Relaxed structures from a DFT study of Li on Ga's site next to Mn on Ga's site in GaN (P63mc)

They can include metastable forms and reference structures, such as a clean host or a free molecule. Learned potentials proposed many of the starting structures, and made any amorphous part.

A periodic cell (Ga148LiMnN150, net moment 2 μB), relaxed in r2SCAN:
300
Lattice="15.919 0 0 -7.9595 13.7863 0 0 0 15.5531" pbc="T T T"
Li -0.001 1.749 0.003
Ga 3.159 1.808 0.004
Ga 6.369 1.835 0.005
Ga 9.548 1.835 0.005
Ga 12.757 1.808 0.004
Ga 4.78 4.593 0.005
Ga 7.958 4.596 0.002
Ga 11.136 4.593 0.005
Ga -3.195 7.358 0.007
Ga -0.001 7.357 0.008
Ga 3.193 7.358 0.007
Ga 6.369 7.354 0.004
Ga 9.547 7.354 0.004
Ga -4.779 10.11 0.003
Ga -1.595 10.112 0.002
Ga 1.593 10.112 0.002
Ga 4.776 10.11 0.003
Ga 7.958 10.118 0.002
Ga -0.001 12.868 0.001
N -1.583 4.591 1.922
N 1.58 4.591 1.922
N -0.001 1.844 2.009
N 3.189 1.836 1.957
N 6.369 1.838 1.958
N 9.548 1.838 1.958
N 12.727 1.836 1.957
N 4.772 4.594 1.954
N 7.958 4.594 1.954
N 11.144 4.594 1.954
N -3.184 7.35 1.955
N 3.181 7.35 1.955
N -0.001 7.353 1.953
N 6.366 7.35 1.956
N 9.551 7.35 1.956
N -4.775 10.105 1.956
N -1.593 10.108 1.954
N 1.59 10.108 1.954
N 4.772 10.105 1.956
N 7.958 10.106 1.956
N -6.367 12.861 1.956
N -3.184 12.865 1.953
N -0.001 12.866 1.954
N 3.182 12.865 1.953
N 6.364 12.861 1.956
Ga 1.559 0.934 2.565
Ga 4.77 0.918 2.591
Ga 7.958 0.918 2.594
Ga 11.146 0.918 2.591
Ga 14.358 0.934 2.565
Ga -0.001 3.631 2.579
Ga 3.177 3.664 2.581
Ga 6.365 3.673 2.593
Ga 9.551 3.673 2.593
Ga 12.74 3.664 2.582
Ga -1.59 6.426 2.585
Ga 1.588 6.426 2.585
Ga 4.775 6.431 2.594
Ga 7.958 6.432 2.594
Ga 11.142 6.431 2.594
Ga -3.186 9.191 2.594
Ga -0.001 9.193 2.594
Ga 3.183 9.191 2.594
Ga 6.367 9.192 2.592
Ga 9.549 9.192 2.592
Ga -1.596 11.95 2.591
Ga 1.593 11.95 2.591
Ga -4.783 11.952 2.589
Ga 4.781 11.952 2.589
Ga 7.958 11.955 2.586
N 4.777 0.919 4.548
N 7.958 0.918 4.548
N 11.139 0.919 4.548
N 3.18 3.678 4.54
N 6.366 3.677 4.548
N 9.55 3.677 4.548
N 12.737 3.678 4.54
N -1.594 6.433 4.539
N 1.591 6.433 4.539
N 4.774 6.433 4.548
N 7.958 6.433 4.547
N 11.142 6.433 4.548
N -3.184 9.189 4.548
N -0.001 9.189 4.547
N 3.182 9.189 4.548
N 6.366 9.189 4.547
N 9.55 9.189 4.547
N -4.775 11.944 4.547
N -1.593 11.947 4.546
N 1.59 11.947 4.546
N 4.772 11.944 4.547
N 7.958 11.947 4.547
N 1.601 0.913 4.551
N 14.316 0.913 4.551
N -0.001 3.691 4.553
Ga -0.001 1.833 5.15
Ga 3.178 1.834 5.177
Ga 6.366 1.837 5.183
Ga 9.551 1.837 5.183
Ga 12.738 1.834 5.177
Ga -1.592 4.595 5.179
Ga 1.589 4.595 5.179
Ga 4.771 4.593 5.18
Ga 7.958 4.595 5.184
Ga 11.145 4.593 5.18
Ga -3.185 7.352 5.181
Ga -0.001 7.35 5.178
Ga 3.182 7.352 5.181
Ga 6.367 7.353 5.183
Ga 9.55 7.353 5.183
Ga -4.778 10.111 5.183
Ga -1.594 10.111 5.183
Ga 1.591 10.111 5.183
Ga 4.775 10.111 5.182
Ga 7.958 10.112 5.181
Ga -6.368 12.87 5.178
Ga -3.187 12.866 5.181
Ga -0.001 12.866 5.183
Ga 3.184 12.866 5.181
Ga 6.365 12.87 5.178
N -0.001 1.837 7.125
N 3.183 1.841 7.141
N 6.367 1.839 7.139
N 9.549 1.839 7.139
N 12.733 1.841 7.141
N -1.597 4.599 7.139
N 1.594 4.599 7.139
N 4.773 4.595 7.139
N 7.958 4.596 7.14
N 11.143 4.595 7.139
N -3.184 7.353 7.139
N -0.001 7.352 7.138
N 3.181 7.353 7.139
N 6.366 7.352 7.138
N 9.55 7.352 7.138
N -4.777 10.109 7.139
N -1.593 10.11 7.139
N 1.591 10.11 7.139
N 4.774 10.109 7.139
N 7.958 10.108 7.137
N -6.368 12.867 7.14
N -3.185 12.867 7.137
N -0.001 12.867 7.138
N 3.182 12.867 7.137
N 6.366 12.867 7.14
Ga -0.001 3.671 7.742
Ga 1.587 0.92 7.765
Ga 4.775 0.918 7.772
Ga 7.958 0.919 7.775
Ga 11.142 0.918 7.772
Ga 14.329 0.92 7.765
Ga 3.184 3.676 7.771
Ga 6.366 3.675 7.774
Ga 9.55 3.676 7.774
Ga 12.733 3.676 7.771
Ga -1.594 6.435 7.771
Ga 1.591 6.435 7.771
Ga 4.775 6.434 7.773
Ga 7.958 6.434 7.775
Ga 11.141 6.434 7.773
Ga -3.186 9.193 7.775
Ga -0.001 9.194 7.773
Ga 3.184 9.193 7.775
Ga 6.367 9.192 7.775
Ga 9.549 9.192 7.775
Ga -4.778 11.949 7.774
Ga 4.775 11.949 7.774
Ga 7.958 11.947 7.772
Ga -1.594 11.95 7.776
Ga 1.591 11.95 7.776
N 1.583 0.927 9.734
N 4.773 0.92 9.727
N 7.958 0.92 9.73
N 11.143 0.92 9.727
N 14.334 0.927 9.734
N -0.001 3.677 9.706
N 3.175 3.681 9.738
N 6.364 3.678 9.731
N 9.553 3.678 9.731
N 12.741 3.681 9.738
N -1.591 6.432 9.738
N 1.588 6.432 9.738
N 4.774 6.434 9.73
N 7.958 6.434 9.73
N 11.143 6.434 9.73
N -3.185 9.19 9.731
N -0.001 9.193 9.729
N 3.182 9.19 9.731
N 6.366 9.191 9.729
N 9.55 9.191 9.729
N -1.594 11.95 9.73
N 1.591 11.95 9.73
N 7.958 11.948 9.724
N -4.778 11.951 9.729
N 4.776 11.951 9.729
Ga -0.001 1.85 10.349
Ga -1.582 4.592 10.33
Ga 1.579 4.592 10.33
Ga 3.184 1.834 10.366
Ga 6.365 1.837 10.368
Ga 9.551 1.837 10.368
Ga 12.732 1.834 10.366
Ga 4.774 4.598 10.366
Ga 7.958 4.596 10.367
Ga 11.142 4.598 10.366
Ga -3.189 7.355 10.366
Ga -0.001 7.362 10.366
Ga 3.186 7.355 10.366
Ga 6.367 7.355 10.368
Ga 9.549 7.355 10.368
Ga -4.78 10.113 10.368
Ga -1.595 10.114 10.368
Ga 1.592 10.114 10.368
Ga 4.777 10.113 10.368
Ga 7.958 10.113 10.369
Ga -6.373 12.868 10.367
Ga -3.187 12.868 10.37
Ga -0.001 12.869 10.37
Ga 3.185 12.868 10.37
Ga 6.371 12.868 10.367
N 3.184 1.84 12.308
N 6.365 1.84 12.32
N 9.551 1.84 12.32
N 12.732 1.84 12.308
N -1.506 4.559 12.341
N 1.503 4.559 12.341
N 4.754 4.596 12.321
N 7.958 4.596 12.321
N 11.163 4.596 12.321
N -3.176 7.339 12.321
N 3.174 7.339 12.321
N -0.001 7.359 12.321
N 6.363 7.351 12.322
N 9.553 7.351 12.322
N -4.778 10.11 12.32
N -1.595 10.11 12.321
N 1.592 10.11 12.321
N 4.776 10.11 12.32
N 7.958 10.112 12.321
N -6.38 12.881 12.311
N -3.189 12.869 12.322
N -0.001 12.868 12.323
N 3.187 12.869 12.322
N 6.378 12.881 12.311
N -0.001 1.947 12.362
Ga 1.623 0.911 13.03
Ga 4.777 0.917 12.972
Ga 7.958 0.921 12.965
Ga 11.139 0.917 12.972
Ga 14.293 0.911 13.03
Ga 3.194 3.645 12.975
Ga 12.722 3.645 12.975
Mn -0.001 3.68 12.963
Ga 6.365 3.673 12.963
Ga 9.551 3.673 12.963
Ga 4.776 6.434 12.968
Ga 7.958 6.435 12.963
Ga 11.141 6.434 12.968
Ga -1.581 6.46 12.979
Ga 1.578 6.46 12.979
Ga -3.187 9.195 12.964
Ga -0.001 9.207 12.966
Ga 3.184 9.195 12.964
Ga 6.369 9.193 12.965
Ga 9.548 9.193 12.965
Ga -4.785 11.954 12.972
Ga -1.596 11.953 12.965
Ga 1.594 11.953 12.965
Ga 4.782 11.954 12.972
Ga 7.958 11.954 12.972
N -0.001 3.818 14.678
N 1.661 0.881 14.899
N 4.794 0.922 14.917
N 7.958 0.92 14.914
N 11.122 0.922 14.917
N 14.256 0.881 14.899
N 3.189 3.672 14.909
N 6.368 3.677 14.913
N 9.549 3.677 14.913
N 12.727 3.672 14.909
N -1.599 6.442 14.914
N 1.596 6.442 14.914
N 4.776 6.431 14.916
N 7.958 6.432 14.914
N 11.141 6.431 14.916
N -3.183 9.186 14.913
N -0.001 9.189 14.915
N 3.181 9.186 14.913
N 6.367 9.186 14.915
N 9.549 9.186 14.915
N -4.771 11.93 14.916
N -1.592 11.946 14.915
N 1.59 11.946 14.915
N 4.769 11.93 14.916
N 7.958 11.943 14.915
Ga -1.626 4.6 15.537
Ga 1.624 4.6 15.537
Ga -6.373 12.895 15.55
Ga 6.37 12.895 15.55
Ga -3.193 12.869 15.551
Ga 3.19 12.869 15.551

A periodic cell (Ga148LiMnN150, charge -1, net moment 3 μB), relaxed in r2SCAN:
300
Lattice="15.919 0 0 -7.9595 13.7863 0 0 0 15.5531" pbc="T T T"
Ga 6.368 1.84 0
Ga 4.771 4.596 0.002
Ga 7.951 4.601 0.003
Ga 3.171 7.346 0
Ga 6.363 7.354 0.002
Ga 9.551 7.36 0.003
Ga -4.775 10.114 0.004
Ga 1.59 10.107 0.002
Ga 4.774 10.106 0.002
Ga 7.958 10.11 0.003
Ga -6.364 12.866 0.004
Ga -3.183 12.868 0
Ga 0.001 12.867 0
Ga 3.184 12.858 0.003
Ga 6.373 12.864 0.003
N 12.734 1.844 1.925
N 11.147 4.592 1.925
N 0.005 1.832 1.955
N 3.186 1.838 1.953
N 6.369 1.839 1.955
N 9.552 1.839 1.951
N -1.6 4.591 2.01
N 1.595 4.595 1.954
N 4.778 4.596 1.957
N 7.959 4.597 1.956
N -3.187 7.361 1.955
N 0 7.356 1.954
N 3.183 7.353 1.955
N 6.366 7.353 1.956
N 9.549 7.353 1.956
N -4.778 10.113 1.958
N -1.592 10.112 1.953
N 1.593 10.113 1.957
N 4.775 10.109 1.956
N 7.958 10.11 1.957
N -6.367 12.865 1.958
N -3.183 12.868 1.955
N 0.001 12.869 1.955
N 3.184 12.866 1.956
N 6.367 12.866 1.956
Ga 1.588 0.924 2.588
Ga 4.774 0.921 2.59
Ga 7.961 0.921 2.591
Ga 11.15 0.926 2.58
Ga 14.331 0.93 2.578
Ga -0.034 3.695 2.561
Ga 3.174 3.68 2.587
Ga 6.367 3.678 2.593
Ga 9.56 3.68 2.58
Ga 12.768 3.696 2.57
Ga -1.593 6.396 2.561
Ga 1.581 6.428 2.583
Ga 4.771 6.433 2.591
Ga 7.96 6.435 2.593
Ga 11.154 6.432 2.578
Ga -3.182 9.186 2.588
Ga -0.002 9.181 2.587
Ga 3.181 9.188 2.591
Ga 6.366 9.191 2.593
Ga 9.553 9.191 2.593
Ga -4.775 11.949 2.593
Ga -1.591 11.946 2.59
Ga 1.592 11.947 2.593
Ga 4.776 11.948 2.593
Ga 7.96 11.95 2.593
N 1.594 0.917 4.547
N 4.777 0.92 4.546
N 7.961 0.92 4.547
N 11.144 0.918 4.539
N 14.324 0.92 4.539
N 0.008 3.67 4.55
N 3.186 3.676 4.546
N 6.368 3.677 4.548
N 9.55 3.678 4.539
N 12.72 3.668 4.55
N -1.594 6.444 4.55
N 1.591 6.434 4.545
N 4.775 6.434 4.547
N 7.958 6.434 4.547
N 11.142 6.431 4.539
N -3.186 9.194 4.547
N 0.001 9.194 4.546
N 3.184 9.191 4.547
N 6.367 9.191 4.548
N 9.55 9.191 4.548
N -4.775 11.949 4.548
N 1.592 11.949 4.548
N 4.775 11.947 4.547
N 7.959 11.948 4.548
N -1.591 11.95 4.546
Ga 0 1.843 5.176
Ga 3.183 1.84 5.181
Ga 6.368 1.839 5.184
Ga 9.555 1.841 5.179
Ga 12.734 1.842 5.18
Ga -1.593 4.595 5.151
Ga 1.587 4.592 5.177
Ga 4.773 4.595 5.182
Ga 7.961 4.595 5.181
Ga 11.145 4.593 5.18
Ga -3.18 7.351 5.176
Ga -0.006 7.35 5.177
Ga 3.179 7.35 5.181
Ga 6.366 7.352 5.184
Ga 9.554 7.351 5.18
Ga -4.774 10.11 5.183
Ga -1.592 10.109 5.181
Ga 1.59 10.109 5.182
Ga 4.774 10.109 5.184
Ga 7.959 10.11 5.184
Ga -6.367 12.869 5.183
Ga -3.183 12.868 5.183
Ga 0 12.868 5.184
Ga 3.184 12.869 5.181
Ga 6.367 12.871 5.18
N -0.002 1.835 7.137
N 3.185 1.838 7.136
N 6.369 1.839 7.139
N 9.553 1.84 7.138
N 12.734 1.835 7.139
N -1.596 4.594 7.127
N 1.591 4.595 7.138
N 4.775 4.595 7.138
N 7.96 4.595 7.138
N 11.139 4.597 7.139
N -3.188 7.354 7.137
N -0.002 7.353 7.138
N 3.183 7.353 7.136
N 6.366 7.353 7.139
N 9.55 7.353 7.136
N -4.777 10.111 7.137
N -1.592 10.112 7.136
N 1.591 10.11 7.138
N 4.774 10.11 7.139
N 7.958 10.11 7.138
N -6.367 12.866 7.137
N -3.183 12.868 7.138
N 0 12.869 7.139
N 3.183 12.869 7.138
N 6.367 12.866 7.136
Ga 1.592 0.92 7.774
Ga 4.775 0.92 7.777
Ga 7.961 0.92 7.777
Ga 11.145 0.92 7.778
Ga 14.327 0.918 7.774
Ga -0.006 3.678 7.767
Ga 3.181 3.677 7.775
Ga 6.366 3.677 7.776
Ga 9.552 3.678 7.778
Ga 12.735 3.677 7.765
Ga -1.594 6.429 7.767
Ga 1.589 6.433 7.773
Ga 4.773 6.433 7.776
Ga 7.959 6.434 7.775
Ga 11.142 6.435 7.774
Ga -3.184 9.191 7.774
Ga -0.002 9.189 7.775
Ga 3.182 9.189 7.776
Ga 6.366 9.191 7.777
Ga 9.552 9.191 7.775
Ga -4.776 11.949 7.776
Ga -1.592 11.948 7.777
Ga 1.592 11.947 7.776
Ga 4.776 11.948 7.775
Ga 7.96 11.949 7.775
N 1.594 0.919 9.725
N 4.777 0.92 9.731
N 7.962 0.921 9.731
N 11.146 0.92 9.737
N 14.327 0.916 9.729
N -0.009 3.676 9.729
N 3.181 3.676 9.728
N 6.367 3.678 9.731
N 9.553 3.679 9.737
N 12.727 3.672 9.728
N -1.597 6.426 9.729
N 1.59 6.433 9.724
N 4.773 6.433 9.729
N 7.958 6.435 9.729
N 11.14 6.435 9.729
N -3.184 9.194 9.725
N -0.003 9.189 9.728
N 3.182 9.189 9.729
N 6.366 9.191 9.73
N 9.551 9.193 9.728
N -4.774 11.949 9.729
N -1.591 11.949 9.731
N 1.592 11.947 9.731
N 4.775 11.947 9.729
N 7.96 11.948 9.728
Ga 0.002 1.837 10.369
Ga 3.182 1.839 10.372
Ga 6.368 1.84 10.371
Ga 9.553 1.84 10.374
Ga 12.741 1.836 10.37
Ga -1.602 4.59 10.362
Ga 1.585 4.596 10.369
Ga 4.77 4.595 10.37
Ga 7.957 4.598 10.371
Ga 11.143 4.602 10.37
Ga -0.004 7.348 10.369
Ga 3.178 7.35 10.371
Ga -3.184 7.356 10.369
Ga 6.364 7.352 10.37
Ga 9.549 7.356 10.37
Ga -4.775 10.111 10.37
Ga -1.592 10.109 10.372
Ga 1.588 10.106 10.37
Ga 4.773 10.108 10.37
Ga 7.959 10.11 10.369
Ga -6.367 12.869 10.37
Ga -3.183 12.868 10.371
Ga 0.001 12.867 10.371
Ga 3.185 12.865 10.371
Ga 6.369 12.864 10.37
N 0.005 1.826 12.308
N 3.185 1.839 12.323
N 6.371 1.84 12.323
N 9.561 1.844 12.326
N 12.765 1.828 12.338
N -1.638 4.569 12.342
N 1.578 4.595 12.31
N 4.771 4.595 12.321
N 7.96 4.598 12.323
N 11.149 4.627 12.338
N -0.007 7.342 12.31
N 3.178 7.35 12.322
N -3.192 7.364 12.308
N 6.363 7.352 12.322
N 9.541 7.365 12.32
N -4.777 10.114 12.321
N -1.591 10.111 12.323
N 1.589 10.107 12.321
N 4.772 10.107 12.322
N 7.957 10.109 12.321
N -6.366 12.865 12.321
N -3.181 12.869 12.323
N 0.003 12.87 12.323
N 3.186 12.867 12.323
N 6.372 12.853 12.32
Ga 1.593 0.919 12.971
Ga 4.775 0.922 12.965
Ga 7.963 0.922 12.965
Ga 11.148 0.918 12.972
Ga 14.353 0.904 12.967
Ga 0.005 3.654 13.016
Ga 3.17 3.68 12.971
Ga 6.363 3.679 12.965
Ga 9.553 3.682 12.972
Mn 12.745 3.683 12.975
Ga -1.609 6.45 13.016
Ga 1.58 6.427 12.969
Ga 4.769 6.433 12.965
Ga 7.957 6.438 12.965
Ga 11.142 6.465 12.967
Ga -3.184 9.193 12.971
Ga -0.004 9.178 12.971
Ga 3.179 9.186 12.965
Ga 6.365 9.19 12.962
Ga 9.55 9.198 12.964
Ga -4.774 11.95 12.965
Ga -1.59 11.947 12.965
Ga 1.591 11.944 12.965
Ga 4.778 11.944 12.965
Ga 7.965 11.944 12.964
N 12.588 3.592 14.732
N 1.602 0.898 14.917
N 4.779 0.92 14.916
N 7.962 0.921 14.916
N 11.137 0.9 14.916
N 14.34 0.904 14.912
N 0.064 3.63 14.893
N 3.2 3.68 14.917
N 6.367 3.678 14.915
N 9.532 3.681 14.916
N 1.592 6.434 14.914
N 4.775 6.436 14.916
N 7.956 6.439 14.916
N -1.6 6.513 14.893
N 11.136 6.453 14.912
N -3.197 9.211 14.917
N 0.011 9.204 14.917
N 3.185 9.19 14.916
N 6.367 9.191 14.915
N 9.548 9.196 14.916
N -4.775 11.949 14.916
N 1.593 11.948 14.915
N 4.778 11.944 14.916
N 7.962 11.943 14.916
N -1.59 11.952 14.916
Ga 3.178 1.843 15.549
Ga 12.751 1.819 15.525
Ga 0.009 1.87 15.549
Li -1.544 4.623 15.541
Ga 1.556 4.58 15.544
Ga 11.134 4.619 15.525
Ga -3.152 7.345 15.549
Ga -0.032 7.33 15.544
Ga -1.591 10.103 15.549
Ga 9.556 1.841 15.551

A periodic cell (Ga148LiMnN150, charge -2, net moment 4 μB), relaxed in r2SCAN:
300
Lattice="15.919 0 0 -7.9595 13.7863 0 0 0 15.5531" pbc="T T T"
Ga 0.002 1.835 0.001
Ga 3.188 1.831 0
Ga 9.551 1.838 0.001
Ga 12.736 1.837 0.002
Ga -1.594 4.599 0.001
Ga 1.597 4.583 0.003
Ga 4.776 4.593 -0.001
Ga 11.143 4.596 0.001
Ga 0.011 7.345 0.002
Ga 6.37 7.353 -0.001
Ga 1.604 10.104 0.002
Ga 4.789 10.111 0.003
Ga 7.967 10.109 0
Ga 3.18 12.867 0.001
Ga 6.371 12.867 0.001
N -4.775 10.107 1.947
N -3.181 12.868 1.947
N 0.001 1.835 1.956
N 3.184 1.837 1.956
N 6.369 1.839 1.95
N 9.555 1.84 1.957
N 12.738 1.836 1.957
N -1.591 4.589 1.958
N 1.595 4.587 1.96
N 4.777 4.594 1.956
N 7.96 4.595 1.954
N 11.143 4.591 1.957
N -3.185 7.345 1.951
N 0.006 7.338 1.962
N 3.187 7.35 1.957
N 6.369 7.352 1.956
N 9.551 7.351 1.95
N -1.578 10.101 2.014
N 1.607 10.112 1.962
N 4.784 10.111 1.96
N 7.961 10.11 1.956
N -6.366 12.866 1.952
N 0.006 12.871 1.951
N 3.19 12.869 1.958
N 6.371 12.867 1.956
Ga 1.596 0.914 2.589
Ga 4.78 0.905 2.58
Ga 7.959 0.909 2.582
Ga 11.143 0.918 2.591
Ga 14.329 0.918 2.593
Ga 0.001 3.675 2.593
Ga 3.186 3.671 2.593
Ga 6.369 3.672 2.588
Ga 9.553 3.675 2.591
Ga 12.736 3.677 2.591
Ga -1.593 6.44 2.583
Ga 1.591 6.433 2.591
Ga 4.775 6.434 2.591
Ga 7.964 6.435 2.588
Ga 11.152 6.439 2.582
Ga -3.144 9.207 2.555
Ga -0.022 9.203 2.565
Ga 3.184 9.192 2.591
Ga 6.372 9.191 2.593
Ga 9.566 9.193 2.58
Ga -4.762 11.94 2.574
Ga -1.586 11.906 2.555
Ga 1.586 11.946 2.583
Ga 4.777 11.948 2.593
Ga 7.965 11.947 2.589
N 1.591 0.919 4.545
N 4.775 0.923 4.54
N 7.961 0.924 4.542
N 11.145 0.92 4.547
N 14.327 0.919 4.548
N 0.001 3.674 4.549
N 3.185 3.676 4.549
N 6.367 3.677 4.545
N 9.55 3.677 4.547
N 12.735 3.675 4.548
N -1.591 6.43 4.544
N 1.597 6.428 4.549
N 4.776 6.433 4.548
N 7.958 6.433 4.545
N 11.14 6.429 4.542
N -3.193 9.183 4.545
N 3.19 9.189 4.549
N 6.368 9.19 4.549
N 9.548 9.189 4.54
N -4.777 11.948 4.537
N 1.595 11.949 4.544
N 4.778 11.948 4.549
N 7.959 11.948 4.545
N -1.59 11.96 4.545
N 0.016 9.181 4.551
Ga -1.589 10.108 5.145
Ga 0.001 1.838 5.185
Ga 3.186 1.836 5.181
Ga 6.367 1.836 5.178
Ga 9.549 1.837 5.181
Ga 12.735 1.838 5.185
Ga -1.592 4.599 5.182
Ga 1.592 4.596 5.186
Ga 4.776 4.595 5.185
Ga 7.959 4.596 5.183
Ga 11.143 4.597 5.181
Ga -3.185 7.356 5.173
Ga 0.001 7.356 5.179
Ga 3.182 7.353 5.186
Ga 6.368 7.352 5.185
Ga 9.553 7.354 5.178
Ga -4.771 10.107 5.169
Ga 1.59 10.107 5.179
Ga 4.775 10.109 5.186
Ga 7.962 10.109 5.181
Ga -6.363 12.864 5.178
Ga -3.179 12.864 5.169
Ga -0.004 12.866 5.173
Ga 3.181 12.865 5.182
Ga 6.368 12.866 5.185
N -0.001 1.839 7.139
N 3.181 1.841 7.136
N 6.366 1.841 7.133
N 9.551 1.84 7.136
N 12.734 1.838 7.139
N -1.593 4.594 7.137
N 1.59 4.597 7.141
N 4.774 4.597 7.14
N 7.957 4.597 7.138
N 11.141 4.594 7.136
N -3.187 7.347 7.129
N -0.002 7.35 7.135
N 3.181 7.354 7.142
N 6.365 7.353 7.14
N 9.548 7.352 7.133
N -4.783 10.112 7.126
N -1.593 10.11 7.117
N 1.593 10.112 7.135
N 4.773 10.11 7.141
N 7.956 10.11 7.136
N -6.371 12.869 7.133
N -3.19 12.872 7.126
N 0.004 12.872 7.129
N 3.185 12.869 7.137
N 6.366 12.868 7.139
Ga 1.592 0.919 7.776
Ga 4.774 0.918 7.772
Ga 7.957 0.918 7.773
Ga 11.141 0.919 7.777
Ga 14.326 0.919 7.779
Ga -0.002 3.678 7.78
Ga 3.181 3.677 7.779
Ga 6.365 3.676 7.778
Ga 9.55 3.677 7.777
Ga 12.734 3.678 7.777
Ga -1.594 6.436 7.775
Ga 1.585 6.438 7.784
Ga 4.771 6.436 7.782
Ga 7.958 6.435 7.778
Ga 11.143 6.435 7.773
Ga -3.185 9.191 7.754
Ga -0.005 9.193 7.77
Ga 3.176 9.194 7.784
Ga 6.365 9.192 7.779
Ga 9.551 9.192 7.772
Ga -4.775 11.948 7.768
Ga -1.593 11.949 7.754
Ga 1.589 11.948 7.775
Ga 4.773 11.949 7.78
Ga 7.96 11.948 7.776
N 1.59 0.92 9.728
N 4.772 0.925 9.722
N 7.957 0.926 9.723
N 11.141 0.921 9.729
N 14.325 0.92 9.731
N -0.003 3.678 9.732
N 3.179 3.68 9.731
N 6.363 3.68 9.73
N 9.548 3.678 9.729
N 12.732 3.677 9.729
N -1.596 6.433 9.722
N 1.583 6.439 9.735
N 4.769 6.437 9.734
N 7.954 6.435 9.73
N 11.136 6.432 9.723
N -3.197 9.186 9.699
N -0.007 9.195 9.72
N 3.175 9.195 9.735
N 6.362 9.193 9.731
N 9.544 9.19 9.722
N 4.773 11.95 9.732
N 7.957 11.949 9.728
N -4.78 11.95 9.716
N -1.595 11.962 9.699
N 1.59 11.952 9.722
Ga -1.611 10.121 10.346
Ga -0.001 1.84 10.373
Ga 3.183 1.839 10.371
Ga 6.365 1.837 10.371
Ga 9.547 1.838 10.372
Ga 12.732 1.84 10.372
Ga -1.596 4.602 10.375
Ga 1.587 4.603 10.377
Ga 4.771 4.598 10.374
Ga 7.956 4.597 10.372
Ga 11.14 4.599 10.372
Ga -3.187 7.357 10.365
Ga -0.014 7.365 10.392
Ga 3.172 7.359 10.381
Ga 6.362 7.355 10.374
Ga 9.55 7.355 10.371
Ga -4.775 10.11 10.364
Ga 1.574 10.116 10.392
Ga 4.767 10.111 10.377
Ga 7.958 10.11 10.371
Ga -6.365 12.866 10.37
Ga -3.184 12.867 10.364
Ga -0.005 12.867 10.365
Ga 3.176 12.867 10.375
Ga 6.365 12.866 10.373
N -0.001 1.837 12.324
N 3.181 1.841 12.321
N 6.365 1.841 12.321
N 9.55 1.842 12.321
N 12.735 1.838 12.323
N -1.601 4.582 12.323
N 1.591 4.594 12.326
N 4.772 4.599 12.325
N 7.956 4.597 12.323
N 11.139 4.594 12.321
N -3.191 7.343 12.303
N -0.026 7.32 12.329
N 3.173 7.359 12.33
N 6.363 7.353 12.325
N 9.547 7.353 12.321
N -4.791 10.114 12.301
N -1.641 10.138 12.253
N 1.607 10.149 12.329
N 4.776 10.111 12.326
N 7.956 10.11 12.321
N -6.371 12.869 12.319
N -3.195 12.878 12.301
N 0.005 12.878 12.303
N 3.191 12.881 12.323
N 6.368 12.868 12.324
Ga 1.593 0.917 12.963
Ga 4.774 0.911 12.968
Ga 7.956 0.912 12.968
Ga 11.141 0.923 12.964
Ga 14.326 0.919 12.963
Ga -0.003 3.679 12.964
Ga 3.18 3.676 12.965
Ga 6.364 3.675 12.965
Ga 9.549 3.677 12.965
Ga 12.73 3.676 12.964
Ga -1.604 6.432 12.969
Ga 1.568 6.446 12.975
Ga 4.765 6.44 12.967
Ga 7.959 6.437 12.965
Ga 11.148 6.44 12.968
Ga -3.184 9.193 12.985
Mn -0.068 9.23 13.039
Ga 3.161 9.205 12.975
Ga 6.365 9.194 12.965
Ga 9.558 9.196 12.968
Ga -4.768 11.943 12.958
Ga -1.594 11.947 12.985
Ga 4.771 11.949 12.964
Ga 7.962 11.947 12.963
Ga 1.587 11.959 12.969
N 1.59 0.917 14.915
N 4.766 0.93 14.915
N 7.974 0.934 14.916
N 11.148 0.922 14.917
N 14.328 0.918 14.916
N -0.001 3.669 14.918
N 3.187 3.669 14.917
N 6.368 3.677 14.916
N 9.552 3.676 14.916
N 12.735 3.67 14.917
N -1.591 6.42 14.92
N 1.611 6.399 14.923
N 4.779 6.431 14.919
N 7.96 6.432 14.916
N 11.138 6.413 14.916
N -3.246 9.146 14.872
N 0.17 9.092 14.869
N 3.223 9.192 14.923
N 6.375 9.191 14.917
N 9.536 9.194 14.915
N -4.777 11.949 14.906
N -1.585 12.024 14.872
N 1.604 11.954 14.92
N 4.781 11.952 14.918
N 7.96 11.95 14.915
Ga 6.369 1.825 15.544
Ga -3.177 7.391 15.537
Ga 9.563 7.357 15.544
Ga -4.731 10.091 15.532
Li -1.598 10.113 15.525
Ga -3.145 12.837 15.532
Ga -0.03 12.842 15.537
Ga -6.353 12.859 15.548
Ga 7.961 4.594 15.551
Ga 3.179 7.355 15.55
